First-principles data

formula  system  functional  remark  result
amorphous In-Ga-Zn-O (In:Ga:Zn = 1:3:6)  O atom (bonded to 2 Ga and 1 Zn at 1.83 to 1.94 Å), defect-free, melt-quenched sample 7  HSE06 on r²SCAN geometries  such values missed their lab check; a learned potential made the glass  nuclear quadrupole coupling constant C_Q of ¹⁷O 5.84 MHz
amorphous In-Ga-Zn-O (In:Ga:Zn = 2:1:1)  O atom (bonded to 3 In and 1 Zn; to 2 In and 1 Zn without the defect; 2.52 Å from the defect) at an O vacancy with one H 2.3 Å away (charge -1; as H on metal; the missing O was bonded to 1 In and 2 Ga; the metals nearest to the vacant site are Ga at 1.7 Å, In at 1.7 Å, Ga at 2.2 Å, Zn at 3.2 Å and In at 3.2 Å)  LAK on r²SCAN geometries  such values missed their lab check; a learned potential made the glass; it may ionize in a larger cell; metals trap two of the electrons, and in HSE06 such forms are almost never as stable as charge +1; the sign means little, as η is near 1  nuclear quadrupole coupling constant C_Q of ¹⁷O -3.42 MHz
amorphous In-Ga-Zn-O (In:Ga:Zn = 4:1:1)  O atom (bonded to 4 In; 3.23 Å from the defect) at interstitial H (charge -1; as a hydroxyl; nearest metals In at 2.5 Å, In at 2.7 Å, In at 2.8 Å, In at 3.2 Å and In at 3.3 Å)  r2SCAN  such values missed their lab check; a learned potential made the glass; metals trap two of the electrons, and in HSE06 such forms are almost never as stable as charge +1; includes a lasting rearrangement of the glass  nuclear quadrupole coupling constant C_Q of ¹⁷O -3.22 MHz; quadrupole asymmetry parameter η 0.60
amorphous In-Ga-Zn oxide (In:Ga:Zn = 2:1:2)  O atom (bonded to 1 In and 3 Zn; 3.85 Å from the defect) at two interstitial H from a split H2 (charge 0; as one H on metal and a hydroxyl; the metals nearest to either H are In at 1.9 Å, Zn at 2.4 Å, Zn at 2.4 Å, Zn at 2.5 Å and Zn at 2.5 Å)  HSE06 on r²SCAN geometries  such values missed their lab check; a learned potential made the glass  nuclear quadrupole coupling constant C_Q of ¹⁷O -3.79 MHz
amorphous In-Ga-Zn-O (In:Ga:Zn = 1:2:1)  O atom (bonded to 1 In, 1 Ga and 1 Zn; 3.27 Å from the defect) at an O vacancy (charge +2; the missing O was bonded to 1 In and 2 Ga; nearest metals Ga at 2.1 Å, Ga at 2.3 Å, In at 3.2 Å, In at 3.4 Å and Ga at 3.5 Å)  LAK on r²SCAN geometries  such values missed their lab check; a learned potential made the glass; the structure isn't a minimum in HSE06; includes a lasting rearrangement of the glass  nuclear quadrupole coupling constant C_Q of ¹⁷O 3.92 MHz
amorphous ternary oxide containing indium and gallium in a mole ratio of 1 to 5  O atom (bonded to 1 In and 2 Ga at 1.84 to 2.15 Å), defect-free, melt-quenched sample 3  r2SCAN  such values missed their lab check; a learned potential made the glass  nuclear quadrupole coupling constant C_Q of ¹⁷O 5.42 MHz; quadrupole asymmetry parameter η 0.16
amorphous ternary oxide containing gallium and zinc in a mole ratio of 1 to 1  O atom (bonded to 1 Ga and 3 Zn; 3.20 Å from the defect) at an O vacancy holding two H (charge +2; as one H on metal and a hydroxyl; the missing O was bonded to 1 Ga and 2 Zn; nearest metals Ga at 1.7 Å, Zn at 2.1 Å, Zn at 2.1 Å, Zn at 2.9 Å and Zn at 3.8 Å)  HSE06 on r²SCAN geometries  such values missed their lab check; a learned potential made the glass  nuclear quadrupole coupling constant C_Q of ¹⁷O 1.36 MHz
amorphous In-Ga-Zn-O (In:Ga:Zn = 2:3:1)  O atom (bonded to 2 In and 1 Zn; 2.40 Å from the defect) at an O vacancy (charge +2; the missing O was bonded to 2 In and 1 Ga; nearest metals In at 2.1 Å, In at 2.4 Å, Ga at 2.8 Å, Ga at 3.1 Å and Zn at 3.3 Å)  r2SCAN  such values missed their lab check; a learned potential made the glass; includes a lasting rearrangement of the glass  nuclear quadrupole coupling constant C_Q of ¹⁷O 5.32 MHz; quadrupole asymmetry parameter η 0.53